DFT results

When lithium zinc germanate (I-42m, tetragonal) is calculated with r²SCAN, the volume is 10.6 Å³/atom.
When Ti2FePd9 (P4/mmm, tetragonal) is calculated with optB88-vdW, the magnetic moment is 0.36 μB/atom.
When Pt5Ag (P4/mmm, tetragonal) (-0.8% (100) biaxial strain) is calculated with r²SCAN, the lattice constant c is 11.99 Å, the density is 19.38 g/cm³, the mean distance to the nearest neighbour is 2.758 Å, the shortest distance from Pt to its first shell of neighbours is 2.758 Å, the longest distance from Pt to its first shell of neighbours is 2.870 Å and the strain normal to the (100) plane is 0.921 %.
When Y3Au2Ag3 (P-62m, hexagonal) (under uniaxial strain of +2% in the [11-20] direction) is calculated with SevenNet-l3i5 (machine-learned potential), the volume is 23.4 Å³/atom.
When BaCu2P2 (P4/nmm, tetragonal) (-1.5% (001) biaxial strain) is calculated with r²SCAN (remark: doubtful), the energy relative to the unstrained cell is 3.820 meV/atom.
We ran r²SCAN+D3(BJ)-ATM on C7H5Br2NO2 (P-1, triclinic) (at 1 GPa) (remark: doubtful) and found that its electron effective mass is 5.22 m_e.
We ran PET-MAD-S 1.6 (machine-learned potential) on CaH2F4 (Fddd) and found that its shear modulus (Hill average) is 25.38 GPa, its Young's modulus (Hill average) is 67.10 GPa, its Poisson's ratio (Hill average) is 0.322, its longitudinal speed of sound in a polycrystal is 6.023 km/s, its transverse speed of sound in a polycrystal is 3.088 km/s and its elastic Debye temperature is 469.9 K.
When Rb3AlF6 (I4/mmm, tetragonal) (with the lattice vectors of Cs3AlF6) is calculated with rSCAN, the computed band gap is 5.68 eV.
When Cs4CrGeBr12 (R-3m) is calculated with HSE06, the density of states within about 0.4 eV of the Fermi level is 0.514 states/eV per atom, the spin polarisation near the Fermi level is 39.31 % and the largest spin moment on one atom is 2.850 μB.
When Au3NO3Se (R3c, rhombohedral) is calculated with HSE06, the computed band gap is 1.28 eV.
When Mn7Pb (Fm-3m, cubic) is calculated with PET-OMat-S (machine-learned potential) (remark: without LO-TO splitting), the highest zone-center phonon is 291 cm-1.
When MnGe (P6/mmm) (spins ferromagnetic) is calculated with r²SCAN, the magnetic moment is 1.10 μB/atom. Measurements on MnGe (B20, P213) find a saturation moment per atom of 0.95 μB (in a saturating field, 5 K, approximate; field-induced technical saturation above about 13 T, helimagnet, magnetization curves).